Within r2SCAN+D3(BJ)+SOC, a 2D form of RhSbS3 (P2_1/m, no. 11) (1 monolayer) is found to have a VBM depth below vacuum of 5.18 eV.